DFT results

Task: estimate the Boltzmann equation in the hybrid HSE06, with S's mass set to 127.6 result for Cu2CdSnTe2S2 (C2) (temperature: 300, mass of: S, mass: 127.6).
Answer: mean lattice thermal conductivity at 300 K by the Boltzmann equation in HSE06, with one element's mass changed 3.61 W/(m K), lattice thermal conductivity in its best direction at 300 K by the Boltzmann equation in HSE06, with one element's mass changed 3.93 W/(m K), lattice thermal conductivity in its worst direction at 300 K by the Boltzmann equation in HSE06, with one element's mass changed 3.29 W/(m K), ratio of the best direction's lattice thermal conductivity to the worst's at 300 K by the Boltzmann equation in HSE06, with one element's mass changed 1.19, mean lattice thermal conductivity with one isotope of each element at 300 K by the Boltzmann equation in HSE06, with one element's mass changed 3.64 W/(m K) and mean width of the phonons, as a share of their frequency, at 300 K by the Boltzmann equation in HSE06, with one element's mass changed 2.32 %

Q: What does Boltzmann equation in the hybrid HSE06, with Sr's mass set to 137.3 give for SrCuScS3 (Cmcm) (temperature: 300, mass of: Sr, mass: 137.3)?
A: The mean lattice thermal conductivity at 300 K by the Boltzmann equation in HSE06, with one element's mass changed is 2.56 W/(m K), the lattice thermal conductivity in its best direction at 300 K by the Boltzmann equation in HSE06, with one element's mass changed is 3.85 W/(m K), the lattice thermal conductivity in its worst direction at 300 K by the Boltzmann equation in HSE06, with one element's mass changed is 1.82 W/(m K), the ratio of the best direction's lattice thermal conductivity to the worst's at 300 K by the Boltzmann equation in HSE06, with one element's mass changed is 2.11, the mean lattice thermal conductivity with one isotope of each element at 300 K by the Boltzmann equation in HSE06, with one element's mass changed is 2.57 W/(m K) and the mean width of the phonons, as a share of their frequency, at 300 K by the Boltzmann equation in HSE06, with one element's mass changed is 2.60 %.

Q: What does Boltzmann equation in the hybrid HSE06, with Cd's mass set to 48 give for CdAsP (Pna2_1) (temperature: 300, mass of: Cd, mass: 48.0)?
A: The mean lattice thermal conductivity at 300 K by the Boltzmann equation in HSE06, with one element's mass changed is 9.22 W/(m K), the lattice thermal conductivity in its best direction at 300 K by the Boltzmann equation in HSE06, with one element's mass changed is 10.58 W/(m K), the lattice thermal conductivity in its worst direction at 300 K by the Boltzmann equation in HSE06, with one element's mass changed is 8.21 W/(m K), the ratio of the best direction's lattice thermal conductivity to the worst's at 300 K by the Boltzmann equation in HSE06, with one element's mass changed is 1.29, the mean lattice thermal conductivity with one isotope of each element at 300 K by the Boltzmann equation in HSE06, with one element's mass changed is 9.28 W/(m K) and the mean width of the phonons, as a share of their frequency, at 300 K by the Boltzmann equation in HSE06, with one element's mass changed is 1.16 %.

Task: estimate the Boltzmann equation in the hybrid HSE06, with Hf's mass set to 91.2 result for Sr2Hf7O16 (R-3) (temperature: 300, mass of: Hf, mass: 91.2).
Answer: mean lattice thermal conductivity at 300 K by the Boltzmann equation in HSE06, with one element's mass changed 5.89 W/(m K), lattice thermal conductivity in its best direction at 300 K by the Boltzmann equation in HSE06, with one element's mass changed 6.52 W/(m K), lattice thermal conductivity in its worst direction at 300 K by the Boltzmann equation in HSE06, with one element's mass changed 5.57 W/(m K), ratio of the best direction's lattice thermal conductivity to the worst's at 300 K by the Boltzmann equation in HSE06, with one element's mass changed 1.17, mean lattice thermal conductivity with one isotope of each element at 300 K by the Boltzmann equation in HSE06, with one element's mass changed 5.90 W/(m K) and mean width of the phonons, as a share of their frequency, at 300 K by the Boltzmann equation in HSE06, with one element's mass changed 2.37 %